Simulation summary

At the r²SCAN level, orthorhombic Pd<sub>8</sub>AuSi<sub>2</sub> (Immm, #71) shows an absorption of a small sphere in water (400 to 700 nm) of 19 μm²/μm³ and an absorption of a small sphere in water (700 to 1350 nm) of 4.3 μm²/μm³.

According to r²SCAN, tetragonal V<sub>3</sub>Cr<sub>2</sub>Al (P4/mmm, #123) has an absorption of a small sphere in water (400 to 700 nm) of 7.9 μm²/μm³ and an absorption of a small sphere in water (700 to 1350 nm) of 3.2 μm²/μm³.